r2SCAN meta-GGA predicts that Cs$_2$PbS$_2$O$_8$ (R$\bar{3}$m) has an energy separation ΔE to the next valence band of 0.30 eV.
r2SCAN+rVV10 gives Au$_4$RbFrP$_2$ (I$\bar{4}$m2) an energy separation ΔE to the next valence band of 0.00 eV.
r2SCAN+rVV10 predicts that FrBaTaS4 (P21/m) has an energy separation ΔE to the next valence band of 0.06 eV.
r2SCAN+rVV10 predicts that C$_{12}$H$_{21}$NO (P2$_1$) has an energy separation ΔE to the next valence band of 0.00 eV.
r2SCAN+rVV10 predicts that TmPm$_2$Rb$_3$Se$_6$ (C2/m) has an energy separation ΔE to the next valence band of 0.00 eV.
r2SCAN+rVV10 gives CdCs$_4$P$_2$ (R$\bar{3}$m) an energy separation ΔE to the next valence band of 0.23 eV.
r2SCAN+rVV10 predicts that SiAsCl (R3m) has an energy separation ΔE to the next valence band of 0.00 eV.
r2SCAN meta-GGA gives CaCsH$_2$F (P4/mmm) an energy separation ΔE to the next valence band of 0.00 eV.
r2SCAN+rVV10 predicts that C$_{16}$H$_{17}$ClO$_6$ (C2) has an energy separation ΔE to the next valence band of 0.01 eV.
r2SCAN meta-GGA predicts that ZrBaGeO$_5$ (C2/c) has an energy separation ΔE to the next valence band of 0.00 eV.
r2SCAN+rVV10 predicts that CaYbI4 (C2/m) has an energy separation ΔE to the next valence band of 0.00 eV.
r2SCAN meta-GGA gives Zr$_6$CCl$_{14}$ (Cmce) an energy separation ΔE to the next valence band of 0.00 eV.